Simulation summary

According to DFT-HSE06, the (0 1 0) face of strontium tin sulfide (SrSnS2) (P2_1/m) (6.2 Å film) has an ionization energy of 4.7 eV.
According to DFT-HSE06, the (11-20) face of lead tin oxide (PbSnO3) (R-3c) (11.6 Å film) has an ionization energy of 6.3 eV.
According to rev-vdW-DF2, a sheet of WMoS3Se (P2/m) (1 layer) (remark: doubtful) has an ionization energy of 5.7 eV.
At the HSE06@PBE level, the (1 1 1) face of cubic Mg2Ge (11.0 Å film) shows an ionization energy of 3.5 eV.
According to DFT-r2SCAN, the (110) surface of TaNO (I41md) (9.7 Å film) has an ionization energy of 6.5 eV.
According to DFT-r2SCAN, the (0 1 0) face of potassium tin hydride (KSnH) (P2_1/m) (9.2 Å film) has an ionization energy of 3.1 eV.
According to SG4, a 2D sheet of ruthenium selenide (RuSe2) (C2/m) (2 layers) has an ionization energy of 4.7 eV.
At the HSE03 level, the (0 0 1) face of francium cadmium iodide (FrCdI3) (C2/m) (18.2 Å film) shows an ionization energy of 6.5 eV.